DFT results

4H-SiC (P63mc), Be on C's site, 4H polytype, charge +1, spin 3/2, on the quasi-cubic site of C, about C3v symmetry, nucleus: Si with 3 C at 1.87 Å and 1 Be at 2.10 Å, 2.1 Å from the atom with the most spin, mean of 3 alike | r2SCAN on HSE06 geometries (remark: this charge is never the stable one; the isotropic part lacks core polarization) | ²⁹Si Fermi contact term: -33.5 MHz | axial component b of the ²⁹Si hyperfine tensor (A∥ = a + 2b): -11.8 MHz